Computed values

| Formula | Theory | Remark | Result |
|---|---|---|---|
| Si-terminated Mo3Si(110) slab with one Ti atom substituted for Si in its uppermost atomic plane | BEEF-vdW on rescaled rev-vdW-DF2 geometries | the same calculation in rev-vdW-DF2 missed its lab check on pure metals | substitution energy (Ti taken from solid Ti, Si returned to solid Si) 1.50 eV; segregation energy (from the like site 3.2 Å deep, negative if this site is favored) 0.43 eV |
| Ir(111) with one Ir atom 2.2 Å below the surface replaced by Sc | BEEF-vdW on rescaled rev-vdW-DF2 geometries | the same calculation in rev-vdW-DF2 missed its lab check on pure metals | substitution energy (Sc taken from solid Sc, Ir returned to solid Ir) -2.71 eV; segregation energy (from the like site 4.4 Å deep, negative if this site is favored) -0.64 eV |